| formula | symmetry | system | method | remark | result |
|---|---|---|---|---|---|
| tetragonal PbTiO₃ | P4mm, no. 99 | Fe interstitial (Feᵢ) | r2SCAN with HSE06 band edges | further charges may be stable | (1+/0) donor level above the valence band 2.57 eV; (1+/0) donor level below the conduction band 0.50 eV |
| C2H3AgN6O2 | P21/c | - | r2SCAN+rVV10 | - | exfoliation energy (E_exf) 26.5 meV/Å²; energy per atom required to isolate a layer from the bulk 25 meV/atom; monolayer IP 4.21 eV; electron affinity of an isolated layer 1.55 eV; out-of-plane distance between a layer's outermost nuclei 10.95 Å |
| LiLa₄CuO₈(1 3 1) surface | Cmmm, no. 65 | terminated by half a layer of O over 2 La, from the bulk band edges | r²SCAN | - | E_vac − E_CBM 4.5 eV |
| TaPd | P4/nmm | (001) surface, ending in Pd over Ta | r²SCAN | - | work function φ 4.9 eV |
| MgCo₂(PO₄)₂(0 0 1) surface | P2₁/c, no. 14 | terminated by half a layer of Mg over O, from the bulk band edges | r2SCAN+U | - | E_vac − E_CBM 3.1 eV |
| GaN | - | substitutional As impurity at the N site complexed with a F interstitial (As_N–Fᵢ) | HSE06 | the host may rearrange around As_N–F_i(+1); As_N–F_i can rearrange into a lower defect | (1+/1−) transition level above the valence band 1.52 eV; (1+/1−) transition level below the conduction band 1.67 eV |
| V2P | Pnma | (210) surface, ending in P over V | r²SCAN | - | outward relaxation of surface P atoms relative to the slab center 0.03 Å |
| BaMo₀.₅Sn₀.₅(PO₄)₂ | P1̄, no. 2 | configurationally random alloy | r2SCAN+U | - | E_mix 0.4 meV/atom; solid-solution interaction parameter W 0.017 eV per shared site; density 4.23 g/cc; V/V_Vegard − 1 0.0 % |
| quartz (SiO₂) | P3₂21, no. 154 | substitutional F impurity at the O site complexed with a Si vacancy (FO–VSi) | r²SCAN | v_Si(-3) may not be converged | association energy (F_O¹⁺ + V_Si³⁻ -> (F_O–V_Si)²⁻, positive means attraction) 5.82 eV |
| NaErS₂ | R3̄m, no. 166 | substitutional Cl impurity at the S site (ClS) | HSE06 | further charges may be stable; 4f levels left out | (1+/0) donor level above the valence band 3.20 eV; (1+/0) donor level below the conduction band 0.05 eV |
| BiCuOSe | P4/nmm | F on Se's site | r2SCAN with HSE06 band edges | - | (1+/0) donor level above the valence band 1.13 eV; (1+/0) donor level below the conduction band 0.00 eV |
| Ba3AlAs3 | Cmce | (100) surface, ending in 2 Ba over 2 As | r2SCAN+rVV10 | - | outward relaxation of surface Ba atoms relative to the slab center -0.04 Å |
| CoRu₇(101̄0) surface | P6̄m2, no. 187 | terminated by CoRu over 2 Ru | r²SCAN | - | work function φ 4.9 eV |
| YbHgSn | P6₃mc, no. 186 | neutral Sn vacancy (VSn), Sn-rich chemical potentials | r²SCAN | - | defect formation energy without geometry optimisation 1.77 eV; variation of the total magnetic moment 0.0 μB |
| AlB2-type TaB₂ | - | dilute Co dopant | r²SCAN | it replaces B | solution energy referenced to the solute chemical potential at saturation -0.67 eV; relaxation volume ΔV_rel 6.6 Å³ per solute atom |
| LaScSb | I4/mmm | (101) surface, ending in La over Sc | r2SCAN+rVV10 | - | work function φ 3.0 eV |
| HfGe₂O₆ | C2/c, no. 15 | small electron polaron | r²SCAN | - | trapping energy 0.24 eV; energy level below the conduction band minimum 2.45 eV; energy cost of the lattice distortion 2.21 eV; migration barrier 0.24 eV |
| C12H16CuN4O4 | P21/c | (011) surface, ending in H over 4 H (out of CH4), C (out of CH4) and C2H, from the bulk band edges | HSE06 | - | E_vac − E_CBM 1.5 eV |
| Mo₅Al₂₂(1 0 0) surface | Fdd2, no. 43 | terminated by Al over MoAl | r²SCAN | - | specific surface energy 1.9 J/m^2 |
| SrV4O9 | P4/n | (001) surface, ending in Sr over 4 O and 4 V, from the bulk band edges | r2SCAN+U | - | IP 3.6 eV |
| La₂Sb | I4/mmm, no. 139 | neutral La vacancy (VLa), La-rich chemical potential, lattice site 4c, frac. coords. [0, 0.5, 0] | r2SCAN+rVV10 | - | defect formation energy without geometry optimisation 1.05 eV; variation of the total magnetic moment -3.8 μB |
| SrZn₅(1 0 0) surface | Pnma, no. 62 | terminated by half a layer of Zn over Zn and, on the other side, terminated by half a layer of Zn over Sr | r²SCAN | - | avg. surface energy γs 0.93 J/m^2; mean tensile surface stress averaged over in-plane directions 0.6 N/m |
| HfSiO4 | I41/amd | N on O's site next to interstitial H | HSE06 | N_O–H_i(-2) is lower with its parts further apart; shallow levels aren't counted | lowest stable net charge -2 e |
| CdZnS₂ | Pmc2₁, no. 26 | substitutional Li impurity at the Zn site (LiZn), at the defect's most favorable μ limit | r2SCAN with HSE06 band edges | - | defect formation energy at mid-gap 0.11 eV |
| Na4HgP2 | R-3m | O on P's site | r2SCAN+rVV10 with HSE06 band edges | further charges may be stable | (1+/1−) transition level above the valence band 1.01 eV; (1+/1−) transition level below the conduction band 0.58 eV |
| 3C-SiC | F-43m | Y on Si's site | DD-RSH-CAM | - | luminescence band width at 300 K for capture of an electron by the defect with charge 0 0.49 eV |
| BaSi(PO₄)₂ | C2/m, no. 12 | Si interstitial (Siᵢ) | r2SCAN with HSE06 band edges | - | (4+/2+) transition level above the valence band 2.51 eV; (4+/2+) transition level below the conduction band 4.89 eV; (2+/0) transition level above the valence band 3.53 eV; (2+/0) transition level below the conduction band 3.87 eV; (0/1−) acceptor level above the valence band 5.65 eV; (0/1−) acceptor level below the conduction band 1.74 eV |
| Ca₅P₃H(101̄1) surface | P6₃/mcm, no. 193 | terminated by half a layer of Ca₂H over P, from the bulk band edges | r²SCAN | - | IP 3.1 eV |
| hollandite KCr₄O₈(1 1 0) surface | - | terminated by half a layer of K over O | r²SCAN | - | mean of the two principal surface stresses (tension positive) 2.1 N/m |
| D022 TiAl₃ | I4/mmm, no. 139 | dilute In dopant | r²SCAN | it replaces Al; with a chemical potential of -0.31 eV for the replaced atom | enthalpy of solution from the pure element 0.42 eV |
| CaBi₂Ta₂O₉ | Cmc2₁, no. 36 | substitutional Mn impurity at the Ta site (MnTa) | r2SCAN with HSE06 band edges | further charges may be stable | (1+/0) donor level below the conduction band 3.59 eV; (0/1−) acceptor level above the valence band 0.86 eV; (0/1−) acceptor level below the conduction band 3.39 eV; (1−/2−) double acceptor level above the valence band 2.60 eV; (1−/2−) double acceptor level below the conduction band 1.65 eV; (2−/3−) triple acceptor level above the valence band 3.16 eV |
| celestine (SrSO₄) | Pnma, no. 62 | substitutional Li impurity at the Sr site (LiSr) | r2SCAN with HSE06 band edges | further charges may be stable | number of unpaired electrons (q = 0) 1; number of unpaired electrons (q = -1) 0.00 |